[r²SCAN+rVV10] bare Mo(110), inhibitor layer of acetone (bound by acetone → C3H5O* + ½ H2), 1.54 nm² cell, 0.7 molecules per nm²: surface work function = 4.39 eV
[r²SCAN+rVV10] In(acac)3 adsorbed on hydroxylated wurtzite ZnO(0001), with 5.6 bridging OH per nm², molecular adsorption, coverage 0.69 nm⁻² (remark: partly dissociated, with a bond stretched by over 18%; the slab has an unscreened polarization field; a bond of the surface opens): shortest In(adsorbate)-O(surface) bond length = 2.08 angstrom, shortest O(adsorbate)-Zn(surface) bond length = 2.05 angstrom, shortest hydrogen bond donated by surface O-H groups, H···O distance = 1.90 angstrom, largest adsorption-induced change in In-O bond length = 1.674 angstrom, largest adsorption-induced change in C-O bond length = 0.030 angstrom, largest C-C bond length change upon adsorption = -0.017 angstrom
[ωB97M-V/SMD//B3LYP-D4] Si–O bond cleavage in SiF₃-OSiH₃ (SiO₂ cluster model) by HF with H₃PO₄ in aqueous solution, explicit solvation by 3 extra waters, 1 molar etchant in preassociated form, associative channel (remark: this method missed its lab check): electronic energy ΔE of the prereaction complex referenced to the free reactants = -23.8 kJ mol⁻¹, ΔE_elec of TS1 (Si–F formation, H transfer) vs. separated reactants = -11.2 kJ mol⁻¹, electronic energy of formation of the first intermediate (adduct) from the isolated reactants = -62.8 kJ mol⁻¹, electronic energy change from the separated reactants to the second transition state, in which a new Si–O bond is formed = -43.2 kJ mol⁻¹, electronic energy of the second intermediate (adduct) relative to the isolated reactants = -62.4 kJ mol⁻¹, ΔE(TS3) vs. separated reactants (2 H transfers) = -58.7 kJ mol⁻¹
[PBEsol ΔSCF on r²SCAN+rVV10 geometries] adsorbate-free β-Si₃N₄(0001), Cl atom (bonded to Si of the surface; Cl-surface Si 2.02 Å; one of 3 alike) of the adsorbed product of the step HfCl3* → HfCl2* + Cl* (earlier: HfCl4 dissociates at its bond to Cl), at a coverage of 0.67/nm² (remark: not checked against measurements; the surface is metastable, as it has a lower form; the product may have lower forms): Cl 2p3/2 BE shift (reference: Cl attached to Hf in HfCl₄ vapor) = -1.56 eV
[r2SCAN] InGaZnO₄ quenched into the amorphous state at 3 K ps⁻¹, Ga atom (with a share of the trapped electrons; neighbours O at 1.86, 1.91 and 1.93 Å; nearest metal Zn at 2.54 Å; 1.45 Å from the defect) at an O vacancy (charge 0; the missing O was bonded to 1 In, 1 Ga and 2 Zn; nearest metals Ga at 1.5 Å, Zn at 1.5 Å, In at 2.2 Å, Zn at 2.5 Å and Zn at 3.6 Å) (remark: such values missed their lab check; a learned potential made the glass; the sign means little, as η is near 1): ⁷¹Ga QCC (C_Q) = -20.8 MHz, electric field gradient asymmetry parameter = 0.95
[binary-encounter-Bethe (BEB) theory on Hartree-Fock orbitals with an ωB97M-V threshold] gaseous SeBr(NH2), name: amidobromoselenium (remark: not checked against measurements): σ_max (total electron-impact ionization) = 10.5 Å², electron energy at the ionization cross section maximum = 64 eV
[LAK] cubic NaO₄Pd₃ (Pm-3n, cubic), cell and coordinates from the r²SCAN meta-GGA: average Fermi velocity = 3.75 ×10⁵ m/s
[r²SCAN-D4//ωB97X-D3(BJ)] gas-phase reaction MoCl5 + SiH3NHSiH3 → Mo(N(SiH3)2)Cl4 + HCl, second reactant: a molecular model of an imide bridge; surface modeled: silicon nitride (remark: not checked against measurements): enthalpy change from reactants to products at 298 K = -12.0 kJ mol⁻¹
[r2SCAN] diffusion of As through the fcc Cu lattice (remark: this method missed its lab check): E_a (diffusion, incl. any defect formation) = 1.64 eV
[r²SCAN+rVV10//rev-vdW-DF2] SiH₃_ads → SiH₂_ads + H_ads on silicon-terminated TiSi₂(111) with the C54 structure (remark: not checked against measurements): energy of reaction with all species adsorbed separately = -0.22 eV
[CCSD(T)//ωB97X-D3(BJ)] the gas-phase dissociative ionization e⁻ + BMeBr2 → BMeBr⁺ + Br + 2 e⁻ (remark: not checked against measurements): reaction threshold energy from thermochemistry at 0 K = 10.99 eV
[r²SCAN with HSE06 band edges] alpha-quartz silica (P3₂21, trigonal), Cr incorporated on the Si sublattice (Cr_{Si}) (remark: less sure for a partly filled d or f shell; a charge may not be stable; an unsure finite-size correction; the host's gap may be too narrow; this method missed its lab check): (-/2-) thermodynamic transition level above the valence band edge = 7.53 eV, (-/2-) thermodynamic transition level below the conduction band edge = 0.26 eV
[r²SCAN+rVV10] BN (P63/mmc), layered hexagonal structure, in tension along [0001], other stresses relaxed: Young's modulus E in the linear elastic regime = 37 GPa
[LDA] polar orthorhombic (Pca21) HfO₂ with 75% Zr on the cation sites, the dopants filling adjacent cation planes in turn, normal to the b axis, polar–spacer layer exchange pathway, uniform ferroelectric switching in a Zr₂₄Hf₈O₆₄ supercell at zero stress (remark: not checked against measurements): energy of the switched state relative to the initial state, with the dopant sites unchanged = 0.0 meV per formula unit, spontaneous polarisation along c, taken as half the switched charge = 56.6 μC cm⁻²
[transition-state theory on optB88-vdW//r²SCAN+rVV10 (no better than guessing on published processes)] bare W(110) versus hydroxylated monoclinic ZrO2(-111), with 4.5 bridging OH per nm², initial uptake of tetrakis(dimethylamido)hafnium after the inhibitor 3-hexyne (100 Pa; a full layer wherever it stays), precursor at 10 Pa (remark: r2SCAN+rVV10 missed its lab check on sticking probabilities; first steps on ideal surfaces, not a film's selectivity; this approach missed its lab check on selectivity; uptake on W(110) is rough; uptake on ZrO2 is rough): log10(R_W(110)/R_ZrO₂) for uptake at 150 °C = -20.1, log10(R_W(110)/R_ZrO₂) for uptake at 250 °C = -18.3, log10(R_W(110)/R_ZrO₂) for uptake at 350 °C = -17.1
[LAK on r²SCAN geometries] a-In–Ga–Zn–O with cation ratio In:Ga:Zn = 3:1:1, Zn atom (bonded to 4 O at 1.91 to 2.31 Å), no defects, quench #3 (remark: such values missed their lab check; a learned potential made the glass): ⁶⁷Zn quadrupolar coupling constant C_Q = 40.5 MHz
[transition-state theory on optB88-vdW//r²SCAN+rVV10] bare TiN(100), MoCl5 adsorbed on a full inhibitor layer of hexanethiol (bound by HexSH → C6H13S* + ½ H2; 5.6 per nm²), 1.78 nm² cell, gas at 10 Pa (remark: not checked against measurements; the adsorbed precursor is ionized, so this holds only at about one per cell; with estimated vibrations): log10 θ_eq of the intact molecule at 400 °C, neglecting reactions = -7.2
[PBE0-D3(BJ)] gaseous BH3(NHMe2): dipole moment μ = 5.11 D, ε_HOMO = -7.70 eV, computed ε_LUMO − ε_HOMO = 7.21 eV, zero-point vibrational correction = 333.7 kJ mol⁻¹, standard entropy S° at 298 K = 304 J/(mol K), harmonic ν̃ of the most intense IR band = 2480 cm^-1
[r²SCAN+rVV10] partially Cl-substituted Si(110):H (one H per top Si atom, 4.8 H nm⁻² exchanged for Cl), reaction H(surface) + HCl(g) → Cl(surface) + H2(g), periodic surface cell, 1.25 nm² in area (remark: this method missed its lab check on metals): mean ΔE_rxn from zero up to this coverage = -0.81 eV, incremental reaction energy, averaged from 2.4 per nm² up to this coverage = -0.78 eV
[r²SCAN+rVV10] noncentrosymmetric orthorhombic Pca2₁ polymorph of HfO₂, (111) thin film under -1% epitaxial strain, equal biaxial, single-domain, Cartesian 1 along the longest lattice vector, 3 along +P with fluorite as the zero of polarization (remark: not checked against measurements): elastic constant C44 = 102 GPa, elastic constant C55 = 106 GPa, elastic constant C66 = 149 GPa
[PBE0-D3(BJ)] gaseous MoOCl3: total dipole moment = 0.85 D, ε_HOMO = -7.22 eV, computed HOMO–LUMO separation = 2.99 eV, vibrational energy at 0 K = 18.0 kJ mol⁻¹, standard entropy S° at 298 K = 374 J/(mol K)
[r2SCAN] amorphous indium zinc oxide with an atomic In:Zn ratio of 1:2, H atom (neighbours Zn at 1.76 Å (which has 4 O), Zn at 1.77 Å (5 O); nearest O at 2.29 and 2.39 Å) with the most spin in its sphere at an O vacancy holding two H (charge +1; as two H on metals; the missing O was bonded to 2 In and 2 Zn; nearest metals Zn at 1.9 Å, In at 2.1 Å, In at 2.3 Å, Zn at 3.0 Å and Zn at 3.4 Å) (remark: a learned potential made the glass; this form is never the stable one in HSE06): s-orbital spin population in the atom's PAW sphere = 0.197 electrons
[LAK on r²SCAN geometries] a-In–Ga–Zn–O with cation ratio In:Ga:Zn = 4:2:3, Zn atom (bonded to 4 O and 1 H; to 4 O without the defect; 1.82 Å from the defect) at interstitial H (charge -1; as H on metal; nearest metals In at 1.8 Å, Zn at 1.8 Å, Ga at 2.8 Å, In at 2.9 Å and Zn at 3.0 Å) (remark: such values missed their lab check; a learned potential made the glass; usually not the lowest form at this charge): ⁶⁷Zn quadrupolar coupling constant C_Q = 21.3 MHz
[PBEsol] cubic iridium (Fm-3m, cubic), C interstitial at the 1/2⟨110⟩ edge dislocation, dislocation with b = 1/2⟨110⟩ lying along ⟨112⟩ in the (111) slip plane, defect–image distance 9.4 Å along the line (remark: the same calculation in r2SCAN missed its lab check in other metals): dislocation binding energy E_b (E_b > 0 means attraction) = 1.61 eV
[r²SCAN+rVV10] Si₀.₅Ge₀.₅(100)-(2×1), with one F on each dimer atom, etch step H(g) → H (on its neighbour Si), with the surface's Ge-Si parted (the first reaction of H• near the Ge-Si back bond of (*Si)2GeF2; once the site has reacted with 1 F2), at a site where one Si atom starts bonded to Si at 2.35, Ge at 2.39, Ge at 2.39, Ge at 2.40 Å, 1.22 nm² cell (remark: not checked against measurements; one random arrangement of the alloy): product energy with respect to the separated reactants = -1.05 eV
[HSE06] V_O near the Al₂O₃/4H-SiC(0001) interface, 0.5 Å into the amorphous Al2O3 from interface 2, the C face, (000-1), of 4H-SiC against Al2O3, at a site bonded to 1 Al + 1 C (remark: one site in one model): total spin magnetic moment (q = +2) = 0.00 μ_B, shortest distance between neighboring atoms across the vacancy, C-Al, charge state +2 = 4.30 angstrom
[r²SCAN on r²SCAN+rVV10 geometries] bare GaN(10-10), surface N atom (bonded to 3 Ga, and to Si of the adsorbate; 0.2 Å above the adsorbate-free surface's top heavy atom) beside the adsorbed product of the step SiMe3(NMe2) → SiMe3* + NMe2*, coverage 1.01 per nm² (remark: the product may have lower forms): N Bader charge (ground state) = -1.84 e, final-state Bader charge of N, including the core-hole charge = -1.49 e
[ωB97M-V without VV10//ωB97X-D3(BJ)] gaseous GeH3(SiH3), name: (silyl)germane: permanent dipole moment = 0.13 D
[r²SCAN+rVV10] otherwise H-covered 4H-SiC(000-1) with bilayer steps, reaction SiH2(g) → SiH2* (addition to dangling bonds; one Si atom bonds to the bare site) at a bare Si atom at a step's edge, a neighbouring Si bears H, 2.62 nm² cell (remark: this method missed its lab check on barriers; no saddle was found): activation energy from the start of the reaction path = 0.00 eV
[PBEsol] anatase TiO2 with 1 Zr for Ti in 8 formula units, (001) film at 0% biaxial strain, space group P-42m, the ideal anatase cell's axes a ≤ b (remark: the same calculation in r2SCAN+rVV10 missed its lab check; r2SCAN+rVV10 missed a lab check of how strain shifts anatase's soft mode): soft-mode wavenumber along a = 88 cm^-1, b-axis soft-mode frequency = 88 cm^-1, frequency of the c-polarised soft phonon = 294 cm^-1, soft-mode share of the a-axis lattice permittivity = 0.36, relative contribution of the soft mode to the lattice dielectric constant along b = 0.36, soft-mode fraction of the ionic dielectric constant along c = 0.46
[r²SCAN on r²SCAN+rVV10 geometries] Si_Hf at the 180° domain wall on (010) in polar orthorhombic HfO₂ (space group Pca2_1), tetragonal mode preserved across the wall, polar layers in registry, charge state 0, defect at (0, 0, 0) in the nonpolar parent cell, one defect per 53 Å² of wall (remark: not checked against measurements): magnitude of ΔE between the domains on either side of the wall = 0.000 eV
[rev-vdW-DF2] SiCl₂ on Si-terminated tetragonal MoSi₂(112): shortest Si(adsorbate)–Si(surface) bond length = 2.28 angstrom, shortest adsorbate-to-substrate Si–Mo bond distance = 2.53 angstrom, r_max(Cl–Si), adsorbate-internal bonds = 2.10 angstrom